Task: estimate the DFT (r2SCAN) result for Rb diffusion via vacancies in rock-salt RbCl (-1 charge state).
Answer: migration energy for a nearest-neighbour jump of 4.68 Å 0.64 eV